Within r²SCAN on HSE06 geometries, Ca on Al's site next to a vacancy of O in alpha-Al2O3 [R-3c] (charge +2, spin 1/2, about C1 symmetry, nucleus: Ca with 8 O at 2.10 to 2.79 Å, part of the defect, 2.78 Å from the atom with the most spin) is found to have an eQV_zz/h for ⁴³Ca of -7.05 MHz and an integrated spin magnetization in the atom's Voronoi volume of -0.001 electrons.